DFT results

surface reaction Al(CH3)3I(ads) + MoO2I(ads) → Al(CH3)2I(ads) + MoO2(CH3)I(ads) on Mo(321) | r2SCAN+rVV10//rev-vdW-DF2 (remark: the same calculation in rev-vdW-DF2 missed its lab check; only an estimate, as no saddle converged; further bonds break past the saddle) | transition-state energy relative to the separately adsorbed reactants: 1.29 eV
α-quartz silica, V_Si, net spin 0 μB at charge 0 and 1 μB at charge -1, in a metastable form at charge -1 | DFT (r2SCAN) (remark: a lower electronic state was found; one charge is never the lowest (negative U); such energies were too low in their lab check) | optical ionization energy (vertical) for electron detrapping from charge -1: 6.08 eV | vertical PL energy, valence band hole captured by the defect at q = -1: 0.52 eV
gas-phase dissociative electron attachment e⁻ + GaMe(vinyl) → Ga(vinyl) + CH3⁻ | B2GP-PLYP-D3(BJ)//ωB97X-D3(BJ) (remark: not checked against measurements) | minimum energy thermochemically required for the reaction at 0 K: 1.40 eV
first transition state in the aqueous cleavage of the Si-O bond of Si(OH)3-OH by HF, no further explicit waters, etchant at 1 mol/L, associative path; at this point: Si-F forms and H transfer | B3LYP-D4/C-PCM | d(Si–O) for the bond to the leaving group: 1.757 Å | magnitude of the unstable-mode frequency: 339 cm-1 | Si···F distance for the bond being formed: 2.242 Å | entering group–reaction centre–leaving group angle: 68 °
2H-aluminum nitride, As_Al, charge -3, spin 1/2, about C1 symmetry, nucleus: N with 4 Al at 1.81 to 2.04 Å, 2.42 Å from the atom with the most spin | r2SCAN on HSE06 geometries (remark: this charge is never the stable one) | quadrupolar coupling constant C_Q for nitrogen-14: 0.31 MHz | Voronoi spin population of the atom: 0.040 electrons
amorphous InGaZnO4 generated with a cooling rate of 270 K/ps, O atom (bonded to 1 Ga and 2 Zn at 1.83 to 1.92 Å), defect-free, quenched sample 1 | r2SCAN with semicore states (remark: such values missed their lab check; a learned potential made the glass) | ¹⁷O quadrupole coupling constant (C_Q): 4.81 MHz
reaction HF* → F* + H* on Si/Ti-terminated C54-TiSi2(131) (axes a < b < c) | rev-vdW-DF2 | breaking F-H bond distance at the TS: 1.09 Å | ν_imag of the transition state (magnitude, slab frozen): 227 cm-1 | transition-state net Bader charge of the adsorbate: -0.28 e | zero-point vibrational energy correction to the forward reaction barrier: -0.06 eV
freestanding (011)-oriented Hf0.5Zr0.5O2 thin film 8 cation layers thick, cut from the ferroelectric orthorhombic Pca2_1 phase, polar axis c, Hf and Zr in alternate planes, at -1.5% biaxial strain, bare, faces named by its polarization as cut | r2SCAN+rVV10 (remark: not checked against measurements; the film left that phase as it relaxed, and what it became depends on the search) | average metal–oxygen bond distance for O bonded to 3 cations at the positively poled surface: 2.13 Å | average Bader charge on O atoms bonded to 3 cations at the positively polarized surface: -1.31 e
Σ5 (430)/(100)[001] asymmetric tilt grain boundary in fcc Cu | DFT (r2SCAN) (remark: this method missed its lab check) | grain boundary energy per unit area: 1.014 J/m² | interfacial excess volume per unit area: 0.31 Å
Zr5Sb3P (space group P63/mcm), r2SCAN structure | LAK + Boltzmann transport with a constant mean free path (remark: the same calculation in r2SCAN missed its lab check) | single-band carrier concentration at 295 K from the absolute value of the mean R_H: 1.23 ×10²² cm⁻³ | Hall mobility at 295 K divided by the mean free path in nm: 2.55 cm²/(V s)
Pd single atom on pristine 1T-phase HfS2 monolayer, free-standing | HSE06+rVV10 on r2SCAN+rVV10 geometries (remark: not checked against measurements; may not be converged) | ΔE‡ for passage through the sheet, relative to the landing site: 2.98 eV
formation of cyclo[CH2CH2CH2CHCH]* and H* from cyclo[CH2CH2CH2CH2CH]* on the Ru(10-15) facet | harmonic transition-state theory on RPBE//rev-vdW-DF2 | log10 of the forward rate constant in s⁻¹ at 200 °C: 12.6 | log10 of the forward rate constant in s⁻¹ at 300 °C: 12.7 | log10 of the forward rate constant in s⁻¹ at 400 °C: 12.8 | log10(k_rev/s⁻¹) at 300 °C, per site at unit coverages: 7.7